Calculations on a Zn atom (bonded to 4 O; 2.61 Å from the defect) at an O vacancy (charge 0; the missing O was bonded to 1 In, 1 Ga and 1 Zn; nearest metals Zn at 1.6 Å, Ga at 1.8 Å, In at 2.5 Å, Zn at 2.6 Å and In at 3.1 Å) in InGaZnO$_4$ in a low-density amorphous state at 5.24 g/cm³ with r2SCAN (remark: such values missed their lab check; a learned potential made the glass) yield a ⁶⁷Zn C_Q of 9.0 MHz and an electric field gradient asymmetry parameter of 0.22.
With spin-polarized r2SCAN+rVV10 on geometries relaxed without spin, we obtain for a short-circuited metal-ferroelectric-metal capacitor of P4mm BaTiO$_3$(001) with RuO$_2$-terminated SrRuO$_3$(001) as the metal (17 cation layers, BaO-terminated, cubic perovskite SrRuO$_3$ strained to match the film, abrupt interfaces, single domain) (remark: the same calculation in HSE06 missed its lab check; sensitive to spin) an electron barrier Φ$_e$ at the interface with negative bound polarization charge of 0.95 eV, an electron barrier Φ$_e$ at the interface with positive bound polarization charge of 0.24 eV, a p-type Schottky barrier with polarisation pointing away from the interface of 1.25 eV and a hole injection barrier at the electrode to which the polarization points of 1.96 eV.
With PBEsol on HSE06 geometries, we obtain for the mean line of the regular O atoms inside the amorphous HfO2 in a stack of HfO2 on GaAs(110) (remark: one small model of the interface) an RMS deviation of per-atom initial-state O 1s shifts from their mean of 0.27 eV.
With ωB97M-V//r2SCAN+rVV10, we obtain for the reaction O-Hf(NEtMe)3* + Me2NNH2 → O-Hf(NEtMe)2(NHNMe2)* + HNEtMe (co-reactant's ligand exchange; following O-H* + Hf(NEtMe)4 → O-Hf(NEtMe)3* + HNEtMe; the grafted Hf is bonded to one O and one OH of the surface) on SiO$_2$(101) surface (α-cristobalite) bearing 4.9 OH/nm² as single silanols (surface cell area 1.63 nm²) (remark: r2SCAN+rVV10 missed its lab check on barriers; a higher saddle may lie on the way; a lower path may exist) an activation energy from the adsorbed state of 1.17 eV, an E$_{TS}$ relative to separated reactants of 0.16 eV and a reverse barrier height with respect to the products in their adsorbed state of 0.64 eV.
Calculations on the reaction Ta(N(CH3)2)3(NH)* → Ta(N(CH3)2)3* + NH* on N-terminated ε-TaN(10-11) with harmonic transition-state theory on rev-vdW-DF2 (remark: this method missed its lab check on barriers; the saddle has no imaginary mode on a rigid slab) yield a lg(k$_{fwd}$/s⁻¹) at 200 °C of 1.5, a lg(k$_{fwd}$/s⁻¹) at 300 °C of 3.4, a lg(k$_{fwd}$/s⁻¹) at 400 °C of 4.7 and a log10(k$_{rev}$/s⁻¹) at 300 °C, per site at unit coverages of 3.2.
With harmonic transition-state theory on r2SCAN+rVV10//rev-vdW-DF2, we obtain for HI* → H* + I* on Ru(0001) (remark: the same calculation in rev-vdW-DF2 missed its lab check on barriers; the path may rise further; only an estimate, as no saddle converged) a lg(k$_{fwd}$/s⁻¹) at 200 °C of 12.5, a lg(k$_{fwd}$/s⁻¹) at 300 °C of 12.5, a lg(k$_{fwd}$/s⁻¹) at 400 °C of 12.5, a log10(k$_{rev}$/s⁻¹) at 300 °C, per site at unit coverages of -9.5 and a log10 of the reactive sticking coefficient at 300 °C of 0.0.
Calculations on the reaction Ti(N(CH3)2)2Cl2(g) + 5/4 Al(CH3)3(g) → TiAl(s) + 1/4 Al(CH3)Cl2(g) + 2 CH3NCH2(g) + 3/2 CH3Cl(g) + 2 CH4(g) with r2SCAN+rVV10//rev-vdW-DF2 (remark: this method missed its lab check, putting depositions too far uphill) yield an E$_{elec}$(products) − E$_{elec}$(reactants) of 4.06 eV, a reaction Gibbs energy at 200 °C with all gaseous species at partial pressures of 1 bar of 1.99 eV, a reaction Gibbs energy at 300 °C with all gaseous species at partial pressures of 1 bar of 1.60 eV and a reaction Gibbs energy at 400 °C with all gaseous species at partial pressures of 1 bar of 1.21 eV.
Calculations on a surface O atom (bonded to 3 Ir, and to Al of the adsorbate; 0.1 Å above the adsorbate-free surface's top heavy atom) beside intact adsorbed AlMe2(OiPr) on Ir(111)-(2×2) with 0.25 ML of O in fcc sites (adsorption density 0.98 nm⁻²) with r2SCAN+rVV10 (remark: at best metastable, as a reacted form is lower) yield a minimum bond distance r$_{min}$(O–Ir) of 2.09 angstrom, an O-Ir bond length (max) of 2.15 angstrom and an O–Al bond length to the adsorbate of 1.86 angstrom.
Calculations on the band of the antisymmetric C-H stretch of CH3 bonded to Si (6 modes per cell) at the reacting site after the step N-H* + SiMe3(NMe2) → N-SiMe3* + HNMe2 on (NH$_2$ + H)/Si(100)-(2×1) with one pair on every dimer and all pairs oriented alike along the row (1.2 nm² supercell) with rev-vdW-DF2 (remark: the product may have lower forms) yield an intensity-weighted average harmonic wavenumber of 3004 1/cm.
Calculations on the gas-phase ion-pair formation e⁻ + Ru(CO)4(NMe3) → Ru(CO)4⁻ + NMe3⁺ + e⁻ with PBE0-D3(BJ)//ωB97X-D3(BJ) (remark: not checked against measurements) yield a thermodynamic threshold (T = 0 K) of 6.65 eV.
Calculations on an extra O atom in amorphous Ti35Al15N50 (mean over cells, without zero-point energy) with PBEsol on rescaled r2SCAN geometries (remark: not checked against measurements; the glass itself settled at a saddle, which makes this unsure; leaves out a cell with no converged saddle; for H in metallic glasses such barriers are mostly above the measured ones; a learned potential made the glass) yield an energy barrier to permeation per permeating atom measured from gas-phase O$_2$ (S = 1) of -1.59 eV.
With scalar-relativistic MP2, we obtain for an isolated pair of neutral Ar and Pd atoms (lowest electronic state found, relative to the separate atoms) (remark: not checked against measurements) an interaction energy ΔE$_{int}$ at 2.2 Å of 0.050 eV and an interaction energy ΔE$_{int}$ at 2.4 Å of -0.107 eV.
Calculations on the gas-phase reaction InEt2(hmds) + H2O → InEt2(OH) + SiMe3(NHSiMe3) (hmds: bis(trimethylsilyl)amido) with transition-state theory on ωB97M-V//PBE0-D3(BJ) (remark: not checked against measurements; the saddle lies below the separated products; the reactants first form a complex; the barrier from the reactants' complex may be much higher) yield a log10 of the rate per molecule in s⁻¹ at a co-reactant partial pressure of 100 Pa and 200 °C of 3.9, a log10 of the rate per molecule in s⁻¹ at a co-reactant partial pressure of 100 Pa and 300 °C of 3.6 and a log10 of the rate per molecule in s⁻¹ at a co-reactant partial pressure of 100 Pa and 400 °C of 3.4.
With r2SCAN+rVV10, we obtain for single Ir atom on free-standing ML 1H-MoS$_2$ with a pair of nearest-neighbour vacant S columns (at its most stable site) a distance from the sheet's mid-plane of 0.63 angstrom, an Ir Bader charge of -0.68 e, a Hirshfeld moment on Ir of 0.07 μB, a total spin moment M$_{tot}$ of 1 μB, a shortest Ir-Mo distance of 2.34 angstrom and a shortest Ir-S distance of 2.50 angstrom.
With HSE06 ΔSCF on r2SCAN+rVV10 geometries, we obtain for a surface N atom (bonded to 2 Si, and to Hf of the adsorbate; 1.4 Å below the adsorbate-free surface's top heavy atom) beside the adsorbed product of the step N-H* + HfCl4 → N-HfCl3* + HCl on β-Si$_3$N$_4$(0001) surface with 6.0 NH$_2$ and 6.0 NH groups per nm² (adsorption density 0.67 nm⁻²) (remark: its lab check passed, but had no case like this; the product may have lower forms) a N 1s core ionization energy (relative to the vacuum level of the surface with no adsorbate, calibrated using one experimental peak) of 399.93 eV and a nitrogen 1s core-electron binding energy shift (ΔCEBE) from the same level in the substrate of -0.50 eV.
Calculations on the Ruddlesden-Popper phase Sr$_3$Sn$_2$O$_7$ (no external stress) with HSE06 on r2SCAN+rVV10 geometries (remark: not checked against measurements) yield an energy relative to 2 perovskite SrSnO3 + 1 rock-salt SrO of -165.6 meV per formula unit.
With ωB97X-D3(BJ), we obtain for gaseous CFClBr⁺ (singlet, cation of: bromochlorofluoromethyl radical) a Hirshfeld atomic charge of C of 0.23 e, a Hirshfeld atomic charge of F of 0.08 e, a Hirshfeld atomic charge of Cl of 0.31 e and a Hirshfeld atomic charge of Br of 0.37 e.
With transition-state theory on rev-vdW-DF2//r2SCAN+rVV10, we obtain for the reaction [CH3S]* + Mo(CO)6 → [CH3S]Mo(CO)5* + CO at a full inhibitor layer of methanethiol (bound by MeSH → CH3S* + ½ H2; 7.8 per nm²), less one molecule per cell, on bare Mo(110) (1.54 nm² cell, gas at 10 Pa) (remark: not checked against measurements; an upper limit; from a constrained structure, not a true saddle; the top may be a constrained point on the way into the layer; with estimated vibrations) an Arrhenius activation energy referenced to the adsorbed state at 250 °C of 0.96 eV, a log10 of the surface reaction rate constant relative to the adsorbed state, k in s⁻¹, T = 250 °C of -0.3, a log10 of the rate constant of the reverse reaction in s⁻¹ at 250 °C of 7.8 and a log10 of the reactive uptake coefficient at 250 °C of -14.6.
Calculations on wurtzite AlN with Y on 16.7% of the cation sites, with the dopants filling whole columns along c (stress-free, Al40Y8N48 cell, single domain) with r2SCAN+rVV10 (remark: not checked against measurements) yield a stiffness tensor element c$_{11}$ of 322 GPa, a stiffness tensor element c$_{12}$ of 147 GPa, a stiffness tensor element c$_{13}$ of 111 GPa, a stiffness tensor element c$_{33}$ of 324 GPa and a stiffness tensor element c$_{44}$ of 100 GPa.
Calculations on an isolated Li⁰–Zr⁰ atom pair (lowest electronic state found, classical scattering, repulsive part of the potential, vs. center-of-mass energy) with scalar-relativistic LDA (remark: not checked against measurements) yield a momentum-transfer cross section at 100 eV of 2.01 Å², a momentum-transfer cross section at 300 eV of 1.02 Å², a momentum-transfer cross section at 1000 eV of 0.432 Å² and a momentum-transfer cross section at 3000 eV of 0.159 Å².
Calculations on *TiNCl3 → *TiNCl2 + *Cl on the N/Ti-terminated TiN(100) facet with rev-vdW-DF2 (remark: this method puts whole depositions too far uphill) yield a reaction energy with each species adsorbed separately of 0.31 eV.
Calculations on the gas-phase reaction W(CF3)Cl5 → WCl5 + CF3 with PBE0-D3(BJ) yield a d(W-C) to the leaving ligand in the reactant of 2.260 angstrom, a cumulative Wiberg-Mayer bond order of the leaving ligand to the remaining fragment of 0.64, a relaxed force constant of the breaking bond of 143 N/m, a net Bader charge on the leaving group in the reactant of -0.38 e and an electronic dissociation energy to unrelaxed fragments of 161 kJ mol⁻¹.
With rev-vdW-DF2//r2SCAN+rVV10, we obtain for 1,2,4-triazole adsorbed on amorphous Al2O3 with 7.2 OH per nm² (non-dissociative adsorption, θ = 0.90 nm⁻²) (remark: not checked against measurements; one small patch, and a learned potential made the glass; the surface is metastable, as it has a lower form) an electronic adsorption energy ΔE$_{ads}$, exothermic negative of -1.44 eV.
With r2SCAN ΔSCF on r2SCAN+rVV10 geometries, we obtain for a surface Si atom (bonded to 4 Ni and Si, and to N of the adsorbate; 0.1 Å above the adsorbate-free surface's top heavy atom) beside reacted SiH(NMe2)3 (split into C6H18N3Si (on Si) and H (on Ni)) on bare NiSi(010), in the setting Pnma, whose b is the shortest axis (coverage 0.89 per nm²) (remark: its lab check passed, but had no case like this; the thin slab distorts; the surface is metastable, as it has a lower form; other products may be lower) a Si 2p3/2 binding energy (referenced to the Fermi level, calibrated to one measured line) of 99.80 eV, a silicon 2p3/2 core-electron binding energy shift (ΔCEBE) from the same level in the substrate of 0.23 eV, a Si 2p3/2 XPS shift due to initial-state effects, measured from the substrate's own peak of 0.14 eV and a core-hole screening contribution to the Si 2p3/2 BE shift relative to the substrate signal of 0.09 eV.
With ωB97M-V/SMD//B3LYP-D4, we obtain for the second transition state of Si-O bond breaking during aqueous etching of SiO$_2$ with HF (modeled by the Si(OH)F$_2$-OSiH$_3$ cluster) (3 further explicit waters, etchant at 1 mol/L, associative path; at this point: H transfer) a Si(central)–O(leaving) Wiberg index of 0.44, an intrinsic atomic orbital (IAO) charge on the Si center of 2.02 e and an IAO charge q(O) of the leaving atom of -0.90 e.
With rev-vdW-DF2, we obtain for the reaction Al(Me-amd)Cl* → AlCl* + Me-amd* on Al-terminated θ-CuAl2(001) (Me-amd: N,N'-dimethylacetamidinate) (remark: this method puts whole depositions too far uphill) a reaction energy with each species adsorbed separately of 0.42 eV.
With r2SCAN, we obtain for an O atom (of a hydroxyl; neighbours Ga at 2.02 Å (which has 3 O), In at 2.19 Å (5 O), In at 2.29 Å (7 O); H at 1.043 Å; 1.04 Å from the defect) at interstitial H (charge -1; as a hydroxyl; nearest metals Ga at 2.4 Å, In at 2.7 Å, In at 2.7 Å, In at 2.8 Å and In at 2.8 Å) in amorphous In-Ga-Zn oxide (In:Ga:Zn = 2:1:1) (remark: such values missed their lab check; a learned potential made the glass; metals trap two of the electrons, and in HSE06 such forms are almost never as stable as charge +1) a C_Q(¹⁷O) of 3.18 MHz and an electric field gradient asymmetry parameter of 0.58.
With LAK with a full core hole on r2SCAN geometries, we obtain for an O atom (neighbours Ga at 1.82 Å (which has 5 O), Zn at 1.87 Å (4 O), Zn at 1.95 Å (5 O)) in amorphous mixed oxide of indium, gallium and zinc in the atomic proportions 2:1:2 (non-defective cell, melt-quench realization 2, spectrum broadened by 1 eV, photon energies calibrated using the experimental ZnO peak) (remark: not checked against measurements; a learned potential made the glass) an O K-edge XAS peak cross-section (1st of 4 peaks) of 1.02 Mb, a σ$_{abs}$ at O K-edge peak 2 of 4 of 1.03 Mb, a photoabsorption cross-section σ at the 3rd of 4 O K-edge peaks of 0.49 Mb and a peak absorption cross section σ$_{peak}$ at the oxygen K edge (4th peak out of 4) of 0.44 Mb.
Calculations on Re substituting for Al ($\mathrm{Re_{Al}}$) in w-AlN (uncharged defects at 1E20/cm3, 300 K, relaxation-time approx.) with r2SCAN + T-matrix and Boltzmann transport (remark: this method missed its lab check) yield a frequency below which phonons contribute 50% of κ$_L$ of 7.1 THz and a phonon MFP Λ at κ$_{cum}$/κ$_L$ = 50% of 40 nm.
Calculations on interstitial Al in CuAl (space group C2/m) (having pushed one Cu off its site, cell with β = 125°) with PBEsol + dilute-defect thermodynamics (remark: not checked against measurements) yield a low-temperature effective formation energy at exact stoichiometry of 0.95 eV.
With DD-PBE0 on r2SCAN+rVV10 geometries, we obtain for perovskite-structured SrSnO$_3$ ((001) film, +3% biaxial epitaxial strain, Pnma) (remark: not checked against measurements) a calculated energy band gap of 3.64 eV.
With r2SCAN+rVV10, we obtain for O-deficient orthorhombic Pca2_1 Hf$_{0.75}$Zr$_{0.25}$O$_2$ with uncompensated vacancies on 4.69% of the O sites (fully relaxed, one Hf$_{24}$Zr$_8$O$_{61}$ SQS, uniform switching through the tetragonal P4_2/nmc structure) a mean anion displacement relative to the cations of 0.593 angstrom and a path-averaged Z* per anion of -2.02 e.